Calculated properties

NaPrO2 [I4_1/amd, #141], Pr vacancy (V_{Pr}) by r2SCAN with HSE06 band edges (remark: 4f levels left out) -> (3-/2-) defect level above the top of the valence band 1.98 eV, (3-/2-) defect level below the bottom of the conduction band 2.76 eV
tetragonal scheelite BiVO4 [I41/a], interstitial H by hybrid DFT (HSE06) -> (0/+) defect level above the top of the valence band 2.09 eV, (0/+) defect level below the bottom of the conduction band 1.20 eV